DFT results

ordered Hf0.5Zr0.5O2 in Pc, Cu_Hf, spin-polarized, total moment 4 μB at charge state +1 and 3 μB at charge state 0 by HSE06 (remark: one charge is never the lowest (negative U); the same atoms are lower as another defect; the spin is unsure) -> mass-weighted displacement ΔQ between the charge states (+1/0) 2.81 amu^½ Å, largest displacement of an atom between the charge states (+1/0) 0.14 Å
LuRu in Pm-3m by r2SCAN + SOC (remark: not checked against measurements) -> electron-phonon coupling constant λ 0.384, transport electron-phonon coupling constant λ_tr 0.358, logarithmic average phonon energy ω_log 13.0 meV